[harmonic transition-state theory on RPBE//rev-vdW-DF2] MoF2* → MoF* + F* on Mo(110) already carrying 8.0 × 10¹⁴ N adatoms/cm², 1.12 nm² cell (remark: the surface itself rearranges; only an estimate, as no saddle converged): log10 of the forward rate constant in s⁻¹ at 200 °C = 9.5, log10 of the forward rate constant in s⁻¹ at 300 °C = 10.0, log10 of the forward rate constant in s⁻¹ at 400 °C = 10.4, log10 of the reverse rate constant in s⁻¹ at 300 °C, per site at unit coverages = 12.9
[harmonic transition-state theory on r²SCAN+rVV10//rev-vdW-DF2] H2O* → OH* + H* on Ru(0001) already carrying 7.9 × 10¹⁴ O adatoms/cm², 1.02 nm² cell (remark: the same calculation in rev-vdW-DF2 missed its lab check on clean surfaces' barriers): log10 of the forward rate constant in s⁻¹ at 200 °C = 1.6, log10 of the forward rate constant in s⁻¹ at 300 °C = 3.5, log10 of the forward rate constant in s⁻¹ at 400 °C = 4.9, log10 of the reverse rate constant in s⁻¹ at 300 °C, per site at unit coverages = 7.0, log10 of the reactive sticking coefficient at 300 °C, neglecting site blocking by the layer = -4.6